DFT results

formula & space group & case & functional & remark & surface energy [J m-2] \\
\hline
ZnSiS3 & C2/m & (11-1) surface & r²SCAN & - & 0.19 \\
BiAl(AsO3)(BO3) & P1 & (12-1) facet & r²SCAN & - & 0.64 \\
(213) Rb2TeCl4 surface & I4/mmm & - & r²SCAN+rVV10 & - & 0.18 \\
(211) famatinite In0.25Ga0.75As surface & - & - & r²SCAN+rVV10 & - & 0.92 \\
Pd5Au4Sn intermetallic & P-4m2 & (001) facet & r²SCAN & - & 1.27 \\
Fe2Co9Ru intermetallic & P-3m1 & (10-10) facet & r²SCAN & perhaps lowered by a distortion & 2.64 \\
PtTiS4 (platinum titanium sulfide) & P-3m1 & (0001) facet & r²SCAN+rVV10 & - & 0.18 \\
Ti3W10C13 (titanium tungsten carbide) & P-6 & (12-30) facet & r²SCAN & - & 3.04 \\
ZnGa5HfN7 (zinc gallium hafnium nitride) & Cm & (010) facet & r²SCAN & - & 1.85 \\
(001) ordered Hf2IrPdSnSb0.5As0.5 surface & Pm & - & r²SCAN & - & 1.39 \\
SrCa2N2 (strontium calcium nitride) & Pbcn & (001) facet & r²SCAN+U & may be polar & 1.03 \\
(2-1-13) ordered Ga0.75Al1.25O3 surface & R3 & - & r²SCAN & - & 1.94 \\
Li2CuO2 (lithium copper oxide) & Immm & (100) facet & r²SCAN+U+rVV10 & - & 0.85 \\
ZnGaAlO4 & Imma & (013) surface & r²SCAN & may be polar & 1.73 \\
BaHgTe2 (barium mercury telluride) & P2_1/c & (102) facet & r²SCAN+rVV10 & - & 0.32 \\
LaPa3N4 (lanthanum protactinium nitride) & Cmmm & (100) facet & r²SCAN & - & 1.44 \\
Mg2Ta2Mo3N8 (magnesium tantalum molybdenum nitride) & Cmcm & (021) facet & r²SCAN & may be polar & 2.71 \\
MgCd2ZnTe4 & P-4m2 & (114) surface & r²SCAN & - & 0.30 \\
V7Ir intermetallic & I4/mmm & (104) facet & r²SCAN & - & 3.21 \\
(110) Heusler Co2MnSb surface & Fm-3m & - & r²SCAN & - & 1.60 \\
(001) BiCu2AsS4 surface & Pmn2_1 & - & r²SCAN+D4 & - & 0.37 \\
Fe3Rh2Al intermetallic & P4/mmm & (102) facet & r²SCAN & - & 2.45 \\
(10-14) ordered Mg0.375Cd0.375Zn0.25S surface & R3m & - & r²SCAN+rVV10 & - & 0.67 \\
BaYO2 (barium yttrium oxide) & R-3m & (10-11) facet & r²SCAN+rVV10 & - & 0.90 \\
(101) B19 MoIr surface & Pmma & - & r²SCAN & - & 3.22 \\
(10-11) LuAg3Sb2S6 surface & R-3 & - & r²SCAN+rVV10 & - & 0.24 \\
CoIr2 intermetallic & P6_3/mmc & (20-21) facet & DFT-LDA & - & 3.04 \\
Ca3Ag8BeV16O48 & P1 & (100) surface & r²SCAN & - & 0.59 \\
(11-1) ordered AgGaTe1.5S0.5 surface & C2 & - & r²SCAN+rVV10 & - & 0.43 \\
GdInBr6 (gadolinium indium bromide) & C2 & (001) facet & r²SCAN+rVV10 & - & 0.09 \\
(110) ordered MgTe0.75Se0.25 surface & I-42m & - & r²SCAN+rVV10 & - & 0.50 \\
(01-12) KTiO(OH)3 surface & R3 & - & r²SCAN & - & 0.22 \\